Calculated properties

1. RbCdCl₃ (Pm-3m, no. 221): HSE06@PBE calculated Eg 3.19 eV
2. wurtzite BP(11-20) slab, thickness t = 6.3 Å: DFT (LDA) surface energy 2.00 J/m²